## barium lanthanum titanium oxide (Ba₈La₁₅TiO₃₂) (space group No. 12)
DFT-r2SCAN results
calculated density: 5.51 g/cm^3
energy relative to the most stable decomposition products: 57 meV atom⁻¹
cohesive energy: 6.42 eV atom⁻¹

## Ba2RuO5 (space group I4mm)
DFT-r2SCAN results
calculated density: 5.43 g/cm^3
energy relative to the most stable decomposition products: 106 meV atom⁻¹
cohesive energy: 5.13 eV atom⁻¹

## strontium lanthanum platinum phosphide (SrLaPt₂P₂) (space group No. 187)
DFT-r2SCAN results
calculated density: 8.68 g/cm^3
energy relative to the most stable decomposition products: 1 meV atom⁻¹
cohesive energy: 5.38 eV atom⁻¹
electronic density of states at the Fermi level N(EF): 0.23 per eV per atom

## PaScTc2 (space group Fm-3m)
r²SCAN+rVV10 results
calculated density: 10.78 g/cm^3
energy relative to the most stable decomposition products: -37 meV atom⁻¹
cohesive energy: 6.44 eV atom⁻¹
electronic density of states at the Fermi level N(EF): 0.65 per eV per atom

## Sm(IO3)3 (space group P21/c)
DFT-r2SCAN results
calculated density: 5.44 g/cm^3
energy relative to the most stable decomposition products: 6 meV atom⁻¹
measured: Sm(IO3)3 (phase not stated): density = 5.58 g/cm³ (calculated X-ray density)

## B19 IrMo
revTPSS results
calculated density: 16.45 g/cm^3
electronic density of states at the Fermi level N(EF): 0.67 per eV per atom

## LaPd2O4 (space group I41/a), no spin
DFT-r2SCAN results
calculated density: 7.61 g/cm^3
cohesive energy: 5.12 eV atom⁻¹
electronic density of states at the Fermi level N(EF): 0.735 per eV per atom

## skutterudite Ir₂Sn₃S₃
DFT-r2SCAN results
calculated density: 8.28 g/cm^3
energy relative to the most stable decomposition products: -48 meV atom⁻¹
cohesive energy: 4.67 eV atom⁻¹
measured: IrSn1.5S1.5 (alloy, skutterudite-type, ordered anions, R-3): density = 8.42 g/cm³ (298 K, X-ray density)

## AlI₃Cl₆ (space group No. 15)
DFT-r2SCAN results
calculated density: 2.93 g/cm^3
energy relative to the most stable decomposition products: -9 meV atom⁻¹
cohesive energy: 2.36 eV atom⁻¹

## Ta-W-Rh compound Ta₆W₅Rh (space group No. 71)
r²SCAN+rVV10 results
calculated density: 17.67 g/cm^3
energy relative to the most stable decomposition products: 5 meV atom⁻¹
cohesive energy: 8.35 eV atom⁻¹
electronic density of states at the Fermi level N(EF): 0.45 per eV per atom

## HfTiO4 (space group Cmmm)
DFT-r2SCAN results
calculated density: 7.01 g/cm^3
energy relative to the most stable decomposition products: 61 meV atom⁻¹
cohesive energy: 7.24 eV atom⁻¹
measured: HfTiO4 (Pbcn): density = 7.21 g/cm³

## Mo2O3 (space group R-3c)
r²SCAN+U results
calculated density: 6.62 g/cm^3
energy relative to the most stable decomposition products: -79 meV atom⁻¹

## 15R-ZnS (space group No. 160)
r²SCAN+rVV10 results
calculated density: 4.18 g/cm^3
energy relative to the most stable decomposition products: -568 meV atom⁻¹
cohesive energy: 3.35 eV atom⁻¹
measured: ZnS (hexagonal, P63mc): density = 4.09 g/cm³; ZnS (β, F-43m): cohesive energy = 3.17 eV per atom (298 K)

## V8Ga (space group I4/mmm)
DFT-r2SCAN results
calculated density: 6.50 g/cm^3
energy relative to the most stable decomposition products: 34 meV atom⁻¹
cohesive energy: 4.56 eV atom⁻¹
electronic density of states at the Fermi level N(EF): 0.98 per eV per atom

## Cd₃Te₂S (space group No. 44)
r²SCAN+rVV10 results
calculated density: 5.56 g/cm^3
energy relative to the most stable decomposition products: 20 meV atom⁻¹
cohesive energy: 2.60 eV atom⁻¹

## scandium antimonide (Sc₃₂Sb₃₁) (space group No. 229), without spin polarization
DFT-r2SCAN results
calculated density: 5.73 g/cm^3
cohesive energy: 3.98 eV atom⁻¹
electronic density of states at the Fermi level N(EF): 0.903 per eV per atom

## titanium iridium germanide (TiIrGe) (space group No. 46)
DFT-r2SCAN results
calculated density: 11.47 g/cm^3
energy relative to the most stable decomposition products: 7 meV atom⁻¹
cohesive energy: 6.00 eV atom⁻¹
electronic density of states at the Fermi level N(EF): 0.67 per eV per atom

## α-Pb3V2O8 (space group C2)
DFT-r2SCAN results
calculated density: 7.11 g/cm^3
energy relative to the most stable decomposition products: -4 meV atom⁻¹
cohesive energy: 5.19 eV atom⁻¹

## dysprosium vanadium oxide (DyVO₃) (space group No. 62)
r²SCAN+U results
calculated density: 7.72 g/cm^3
energy relative to the most stable decomposition products: -59 meV atom⁻¹

## thallium calcium bromide (TlCaBr₃) (space group No. 63)
r²SCAN+rVV10 results
calculated density: 5.06 g/cm^3
energy relative to the most stable decomposition products: -22 meV atom⁻¹
cohesive energy: 3.58 eV atom⁻¹

## MgAg₂SiS₄ (space group No. 7)
r²SCAN+rVV10 results
calculated density: 3.84 g/cm^3
energy relative to the most stable decomposition products: 16 meV atom⁻¹
cohesive energy: 3.94 eV atom⁻¹

## MgHgZn2Se4 (space group I-4)
r²SCAN+rVV10 results
calculated density: 5.62 g/cm^3
energy relative to the most stable decomposition products: 22 meV atom⁻¹
cohesive energy: 2.91 eV atom⁻¹

## sodium copper selenide (NaCuSe₂) (space group No. 14)
DFT-r2SCAN results
calculated density: 4.32 g/cm^3
energy relative to the most stable decomposition products: 83 meV atom⁻¹
cohesive energy: 3.04 eV atom⁻¹

## Zr-Ir-Al compound ZrIrAl (space group No. 189)
DFT-r2SCAN results
calculated density: 9.91 g/cm^3
cohesive energy: 6.47 eV atom⁻¹
electronic density of states at the Fermi level N(EF): 0.571 per eV per atom

## nickel indium telluride (Ni₆InTe₂) (space group No. 119)
DFT-r2SCAN results
calculated density: 8.38 g/cm^3
energy relative to the most stable decomposition products: 101 meV atom⁻¹
cohesive energy: 3.92 eV atom⁻¹
electronic density of states at the Fermi level N(EF): 0.52 per eV per atom

## Ba24Bi15TaO64 (space group R3m)
DFT-r2SCAN results
calculated density: 6.59 g/cm^3
energy relative to the most stable decomposition products: 97 meV atom⁻¹
cohesive energy: 4.62 eV atom⁻¹

## RbBiO3 (space group R-3)
DFT-r2SCAN results
calculated density: 6.19 g/cm^3
cohesive energy: 3.57 eV atom⁻¹

## potassium nickel antimonide (KNi₄Sb₂) (space group No. 166)
DFT-r2SCAN results
calculated density: 6.45 g/cm^3
energy relative to the most stable decomposition products: 0 meV atom⁻¹
cohesive energy: 3.75 eV atom⁻¹
electronic density of states at the Fermi level N(EF): 0.65 per eV per atom

## lutetium bismuth zirconium oxide (Lu₇Bi₈ZrO₃₂) (space group No. 23)
B3LYP results
calculated density: 9.36 g/cm^3

## magnesium vanadium oxide (Mg₃V₂O₈) (space group No. 64)
DFT-r2SCAN results
calculated density: 3.53 g/cm^3
energy relative to the most stable decomposition products: -27 meV atom⁻¹
cohesive energy: 5.69 eV atom⁻¹
measured: density = 3.473 g/cm³ (orthorhombic, calculated from unit cell, X-ray)

## KLi2FeO3 (space group Cmcm)
r²SCAN+U results
calculated density: 3.09 g/cm^3
energy relative to the most stable decomposition products: 66 meV atom⁻¹

## KV3O7 (space group C2/m)
r²SCAN+U results
calculated density: 3.54 g/cm^3
energy relative to the most stable decomposition products: 5 meV atom⁻¹